First-principles data

pristine (111) facet of Ir, ordered monolayer of the thiol C6H5F9S (R-SH → RS* + ½ H2, R = 1H,1H,2H,2H-perfluorohexyl), areal density 3.14 nm⁻², 2-molecule supercell by rev-vdW-DF2 (remark: not checked against measurements; a thicker slab probably binds a little more strongly) → reaction energy per molecule (from the uncoated surface and the gas, negative if favourable) -2.17 eV, reaction energy per area (from the uncoated surface and the gas, negative if favourable) -6.8 eV/nm²
clean Ge(100)-p(2×2) buckled-dimer surface after addition of 4.7 HF per nm², recoil ejection of H from the surface, outward normal impulse on the hydrogen atom, bound to 1 surface germanium atom and recessed 0.16 Å from the highest atom, 1.28 nm² simulation cell at 0 K by HSE06 on r²SCAN geometries (remark: the same calculation in r2SCAN missed its lab check on differences between elements' cohesive energies) → frozen-atom removal energy (to take neutral H far away with every atom frozen) 3.25 eV
adsorbed NH₂NH on Pt(111) by rev-vdW-DF2 (remark: this method missed its lab check) → formation energy (against NH3(g) and H2(g)) 0.79 eV
α-cristobalite SiO2(101) with 4.9 single silanols per nm², etch step (*O)3SiF + HF(g) + H2O(g) → (*O)2SiF2 + *OH + H2O(g) (HF breaking the Si-O back bond, with H2O as the proton's relay; biaxially strained by +2%), 1.70 nm² cell by transition-state theory on RPBE//r²SCAN+rVV10 (remark: r2SCAN+rVV10 missed its lab check on barriers; a higher saddle may lie on the way; a lower path may exist) → log10 of the rate constant of crossing the barrier in s⁻¹ (from the adsorbed state, 25 °C) -13.7, log10 of the rate constant of crossing the barrier in s⁻¹ (from the adsorbed state, 250 °C) -3.1, log10 of the rate constant of crossing the barrier in s⁻¹ (from the adsorbed state, 600 °C) 2.5
dissociation of adsorbed Si₃H₈ into adsorbed SiH₃SiH₂ and SiH₃ on the Si-terminated (111) surface of C54 TiSi₂ carrying 4.4 CH₃CH(CH₃)O per nm², A = 1.36 nm² by r²SCAN+rVV10//rev-vdW-DF2 (remark: the same calculation in rev-vdW-DF2 missed its lab check on clean surfaces' barriers; the layer has a lower arrangement that the search missed; the saddle has no imaginary mode on a rigid slab; the surface itself rearranges; counts from the reactant's rearranged layer; the top may be too high, as its layer is in a higher form than the reactant's; the search may have missed a lower arrangement of the layer; it binds differently on the clean surface) → energy of the transition state less that on the clean surface, both relative to the gas 2.41 eV
ZnInGaO₄ (No. 160), arsenic on the oxygen site (As_{O}), ordered model, O site with 1 Ga and 3 Zn neighbors, q = -1, defect density 1e20 cm⁻³, without phonon-carrier scattering by PBEsol (partly with r²SCAN force constants) + T-matrix and Boltzmann transport (remark: the same calculation in r2SCAN missed its lab check on dopants that give free carriers; the defect's scattering is probably a little low; the change in the bonds probably reaches beyond the atoms calculated; the real, disordered material conducts heat much less well) → lattice thermal conductivity at 300 K (perpendicular to c) 17.5 W/(m K), lattice thermal conductivity at 300 K (along c) 13.2 W/(m K)
MoSi2 (I4/mmm), B trapped at a vacancy of Si by RPBE on rescaled r²SCAN geometries (remark: not checked against measurements) → log10 of the vacancies per host atom needed to trap half of the B (100 °C) -36.7, log10 of the vacancies per host atom needed to trap half of the B (400 °C) -20.8, log10 of the vacancies per host atom needed to trap half of the B (800 °C) -13.5
zinc-blende GaAs (F-43m), O on As's site next to interstitial H, net spin 0 μB at charge +2 and 1 μB at charge +1 by r2SCAN meta-GGA (remark: one charge is never the lowest (negative U); this method missed its lab check) → transition level above valence band (+2/+1) 0.27 eV, transition level below conduction band (+2/+1) 0.68 eV
B3-type GaN with cation-site occupancies of 25% Ca and 25% Sn, fully relaxed, single Ga₂₄Ca₁₂Sn₁₂N₄₈ SQS by r²SCAN+rVV10 → mean Bader charge of Ga 1.61 e, mean Bader charge of Sn 1.95 e, mean Bader charge of Ca 1.45 e, mean Bader charge of N -1.65 e
a-In–Ga–Zn–O with cation ratio In:Ga:Zn = 2:1:3, O atom (bonded to 2 In and 1 Ga at 1.87 to 2.12 Å), non-defective cell, melt-quench realization 4 by LAK on r²SCAN geometries (remark: such values missed their lab check; a learned potential made the glass; the sign means little, as η is near 1) → quadrupole coupling C_Q of ¹⁷O 4.86 MHz
gaseous Mg(OH)(hfac)⁻, doublet, anion of: (hexafluoroacetylacetonato)(hydroxo)magnesium by ωB97X-D3(BJ) → Hirshfeld charge on the Mg atom 0.64 e, Hirshfeld charge on the hydroxo ligand -0.44 e, Hirshfeld charge on the hexafluoroacetylacetonato ligand -1.19 e, Hirshfeld spin population on the Mg atom 0.02, Hirshfeld spin population on the hydroxo ligand 0.00, Hirshfeld spin population on the hexafluoroacetylacetonato ligand 0.98
gas-phase reaction MoCl5 + SiH(OSiH3)3 → MoHCl4 + SiCl(OSiH3)3, second reactant: a molecular model of a hydride; surface modeled: silica by ωB97X-D3(BJ) → reaction entropy at 298 K and 1 bar 23.3 J/(mol K)
bixbyite In2O3 (Ia-3), Mo on In's site next to N on O's site, charge +1, spin 1/2, on the In site with 6 O at a mean 2.19 Å, about C1 symmetry, nucleus: In with 6 O at 2.17 to 2.25 Å, 3.44 Å from the atom with the most spin by HSE06 hybrid DFT (remark: the isotropic part lacks core polarization) → principal ¹¹⁵In hyperfine value (smallest in size) 46.0 MHz, principal ¹¹⁵In hyperfine value (middle in size) 46.1 MHz, principal ¹¹⁵In hyperfine value (largest in size) 49.0 MHz
antiparallel bilayer of WSi2N4 on MoSi2N4 sliding from AbBcBbA BaAcAaB to AbBcBbA CbBaBbC stacking, stacking listed bottom to top, anions in uppercase, layers strained to a common in-plane lattice constant by rev-vdW-DF2 (remark: not checked against measurements) → peak interlayer shear stress (out of AbBcBbA BaAcAaB stacking) 1104 MPa
monoclinic HfO₂, space group P21/c, doped with beryllium (3.12% of cation sites) and containing 1.56% compensating oxygen vacancies, +2% biaxial strain relative to the polar phase's (001) plane, lowest-energy orientation for this phase, one Hf₃₁BeO₆₃ SQS cell by r2SCAN meta-GGA (remark: not checked against measurements) → energy relative to the polar Pca21 film -95.5 meV per formula unit
monoclinic HfO₂(010) slab contacted on both sides by TiN(001), with a surplus of 7.5 O atoms nm⁻², added O atom (bonded to 5 Ti at 2.09 to 2.23 Å; 2.4 Å into the electrode from the electrode's outer plane) at interstitial O (2.4 Å into the electrode from the electrode's outer plane) in a stack by r2SCAN meta-GGA (remark: one small model of the interface; includes a wider rearrangement of the stack) → Bader charge of O (ground state) -1.41 e
wurtzite GaN, indium-beryllium pair (In_{Ga}–Be_{Ga}), charge -1, atom: Be with 4 N at 1.78 to 1.85 Å, part of the defect by PBEsol ΔSCF on r²SCAN geometries (remark: such values missed their lab check, which had only other elements) → core-level Be 1s binding-energy shift (relative to Be on Ga's site at charge -1) -0.08 eV
LiF(100), ligand transfer F* + BBr3 → Br* + BFBr2, which hands Br to a top Li atom (originally bonded to 5 F), cell area 1.18 nm² by ωB97M-V//r²SCAN+rVV10 (remark: r2SCAN+rVV10 missed its lab check on barriers; a lower path may exist; the saddle may be that of another motion) → activation barrier (from the adsorbed state) 0.50 eV, transition-state energy (relative to the separated reactants) -0.34 eV, reverse barrier (from the adsorbed state) 0.55 eV
the reaction N(CH3)2* → CH3NCH2* + H* on Ni/Si-terminated NiSi(010) (axes b < a < c) by r²SCAN+rVV10//rev-vdW-DF2 (remark: not checked against measurements) → reaction energy (each species adsorbed separately) -0.68 eV
InP (No. 216), Ti_In at the P core of the 90° Shockley partial dislocation, Burgers vector 1/6⟨112⟩, line along ⟨110⟩, glide plane (111), core structure: glide set, with the double-period reconstruction, one defect per 16.7 Å of line by HSE06 on r²SCAN geometries (remark: not checked against measurements) → most stable charge state (at the core, Fermi level at mid-gap) 0.00 e, most stable charge state (in the bulk, Fermi level at mid-gap) 0.00 e, transition level above the bulk valence band (0/-1, at the core) 0.95 eV, transition level above the bulk valence band (+1/0, in the bulk) 0.59 eV
HfNF₃ adsorbed on the Hf/N-terminated HfN(100) surface by RPBE//rev-vdW-DF2 (remark: the same calculation in rev-vdW-DF2 missed its lab check) → formation energy (against Hf(s), HF(g), NH3(g) and H2(g)) -7.02 eV
protonolysis channel of the gas-phase PtF₆ + CH₃C(O)OH reaction leading to Pt(CH₃C(O)O)F₅ + HF by ωB97X-D3(BJ) → Pt-F distance (reacting bond in the first reactant) 1.82 Å, Pt-F Mayer bond order (reacting bond in the first reactant) 0.93, Hirshfeld charge on the Pt in the first reactant 1.05 e, H-O distance (reacting bond in the second reactant) 0.97 Å, H-O Mayer bond order (reacting bond in the second reactant) 0.95
ordered Mg₀.₂₅Zn₀.₇₅Se (No. 215), zirconium on the magnesium site (Zr_{Mg}), ordered alloy by r²SCAN with HSE06 band edges → zero phonon line (hole capture at charge +1) 1.57 eV, relaxation energy (hole capture at charge +1) 0.33 eV, mean phonon energy (hole capture at charge +1) 24 meV, lower bound on the Huang Rhys factor (hole capture at charge +1) 13.7, classical barrier to nonradiative capture (hole capture at charge +1) 1.19 eV, emission width at 300 K (hole capture at charge +1) 0.32 eV
GaSb (No. 216), Be_Ga at the Sb core of the 30° Shockley partial dislocation, Burgers vector 1/6⟨112⟩, line along ⟨110⟩, glide plane (111), core structure: glide set, with its core atoms paired along the line, one defect per 17.3 Å of line by r2SCAN meta-GGA → distance from Be to its nearest atom (at the core, charge -1) 2.43 Å, Löwdin charge of Be (at the core, charge -1) 1.30 e, distance of its best site from the core's centre (charge -1) 2.2 Å, excess Voronoi volume of its best site in the clean core (charge -1) -0.8 %